AP-bilayer AlSe of the GaSe type in AbbA BaaB stacking (stacking sequence read from the bottom up, capital letters denote anions) was studied in HSE06 on r2SCAN+rVV10 geometries (remark: not checked against measurements), where its calculated band gap equals 2.29 eV. Within optB86b-vdW, the AbA BcB CbC AcA polytype of 4-layer WS2 (stacking sequence read from the bottom up, capital letters denote anions) (remark: not checked against measurements; this method probably binds layers somewhat too strongly) is found to have an interlayer binding energy (per interface) of 25.16 meV/Å². Ba,W co-doped antipolar orthorhombic Pbca HfO2 with 6.25% Ba and 6.25% W on the cation sites (σ = 0, single SQS configuration, Hf28Ba2W2O64) was studied in DFT (PBEsol) (remark: not checked against measurements), where its energy relative to the polar Pca21 phase equals -11.4 meV per formula unit. Within r2SCAN meta-GGA, the C_i–C_i pair in C in Fd-3m (charge -1, C1 symmetry, local vibrational mode: the highest of 9 found about its light atoms, mainly a stretch of C-C) is found to have a harmonic wavenumber of 1994 cm-1, a harmonic wavenumber (¹³C in place of ¹²C at both of the defect's C) of 1963 cm-1 and a harmonic wavenumber (¹³C in place of ¹²C at a C 1.28 Å from the defect's C) of 1960 cm-1. Within r2SCAN meta-GGA, Os_N in TiN in Fm-3m (remark: not checked against measurements) is found to have a solution energy (against bulk Os and N2) of 9.65 eV. Within r2SCAN meta-GGA, the B_Mg–F_O pair in MgO in Fm-3m (charge state 0) is found to have a Bader charge of O (mean over 2 atoms 2.2 Å from the defect's centre) of -1.69 e, a Bader charge of Mg (mean over 2 atoms 2.3 Å from the defect's centre) of 1.66 e, a Bader charge of Mg (mean over 2 atoms 2.5 Å from the defect's centre) of 1.67 e, a Bader charge of O (mean over 2 atoms 2.6 Å from the defect's centre) of -1.64 e, a Bader charge of Mg (one atom 3.2 Å from the defect's centre) of 1.65 e and a Bader charge of O (one atom 3.3 Å from the defect's centre) of -1.64 e. Within DD-PBE0 on HSE06 geometries, the P_Si–Ti_Hf pair in hafnon (HfSiO4) (charge -3, spin 1, about C1 symmetry, nucleus: Ti with 7 O at 2.10 to 2.44 Å, part of the defect and with the most spin) is found to have a net spin on the atom (in its Voronoi cell) of 1.727 electrons. The etch step F2(g) → F (on the site's neighbour Si) + F (on the site's neighbour Si), with the surface's Si-Si and As-Si parted (the first reaction of F2 near the Si-Si back bond of (*Si)2(*SiH)SiH; doped with As; As in place of a subsurface Si, two bonds from the site) on dimerized Si(100)-(2×1) with one terminal Si-H bond per dimer atom (1.18 nm² slab model) was studied in HSE06-D3(BJ)//r2SCAN+rVV10 (remark: for very heavy doping, and the dopant's effect is uncertain by about 0.1 eV; its k-points omit Γ, so the gap may be too wide), where its calculated gap of the thin slab with its surface states (with the products adsorbed) equals 1.06 eV. Within RPBE on r2SCAN geometries, Rh on Ta's site in Ta5N6 in P63/mcm (the lowest of the inequivalent sites) (remark: not checked against measurements) is found to have a solution energy (against bulk Rh and bulk Ta) of 3.05 eV. Within ωB97X-D3(BJ), the gas-phase ligand exchange Al(CH3CH(CH3)O)(CH3)2 + SiCl(CH3)3 → Al(CH3)2Cl + Si(CH3)3(OCH(CH3)2) is found to have a Al-Cl distance (new bond in the first product) of 2.11 Å, a Al-Cl Mayer bond order (new bond in the first product) of 1.14, a Hirshfeld charge on the Al in the first product of 0.58 e, a Si-O distance (new bond in the second product) of 1.66 Å, a Si-O Mayer bond order (new bond in the second product) of 1.13 and a Hirshfeld charge on the Si in the second product of 0.43 e. The O_C–O_C pair in 3C-SiC (3C polytype, charge +2, Cs symmetry, atom: the defect's O with the longer distance to its nearest Si, with 3 Si as neighbours) was studied in r2SCAN meta-GGA, where its single-atom (Einstein) wavenumber (stiffest axis, with all other atoms held) equals 480 cm-1, its single-atom (Einstein) wavenumber (middle axis, with all other atoms held) equals 470 cm-1 and its single-atom (Einstein) wavenumber (softest axis, with all other atoms held) equals 414 cm-1. Within harmonic transition-state theory on optB88-vdW//rev-vdW-DF2, the reaction Rh(MeCp)(chd)* + H* → Rh(chd)* + MeCpH* on Rh(100) (MeCpH: 1-methylcyclopentadiene, chd: 1,3-cyclohexadiene) (remark: the same calculation in rev-vdW-DF2 missed its lab check on barriers; the path may rise further; only an estimate, as no saddle converged) is found to have a log10 of the backward rate constant in s⁻¹ (300 °C, per site at unit coverages) of -6.2. Within HSE06 hybrid DFT, Be_Ga in monoclinic Ga2O3 (charge +1, spin 1, on the Ga site with 4 O at a mean 1.84 Å, about C1 symmetry, nucleus: O with 1 Be at 1.73 Å and 2 Ga at 1.93 to 2.13 Å, 2.67 Å from the atom with the most spin) (remark: a lower, rearranged state exists) is found to have a net p spin on the atom (in its PAW sphere) of 0.617 electrons. Within rev-vdW-DF2, an ordered monolayer of the amine C12H27N (R-NH2 → RNH2*, R = dodecyl) on pristine Ir(111) (coverage 3.93 molecules nm⁻², 1 per surface cell) (remark: this kind of calculation missed its lab check) is found to have a monolayer thickness (from the uncoated surface's top atom to the molecules', not counting H) of 12.4 Å. Ni_i in inverse spinel Zn2SnO4 in P4_122 was studied in r2SCAN meta-GGA (remark: this charge state isn't settled), where its distance from the Ni atom to its nearest neighbour, O (charge +3) equals 1.92 Å, its distance from the Ni atom to its nearest neighbour, O (charge +2) equals 2.05 Å and its distance from the Ni atom to its nearest neighbour, O (charge +1) equals 1.86 Å. Within DFT (PBEsol), a kink in a ledge lying along [1-11] on the (110) surface plane of NiAl in Pm-3m (unreconstructed vicinal (10 7 -2) surface, kink spacing 11.6 Å, terrace width 8.5 Å, kink short by 0.5 Al atoms relative to bulk and terraces, Ni atom with 7 neighbours within 2.98 Å) is found to have an outward displacement from the bulk site (normal to the vicinal surface) of -0.22 Å, a mean change in its bond lengths from the bulk of -3.6 % and a centre of its occupied d states (relative to the Fermi level) of -1.59 eV.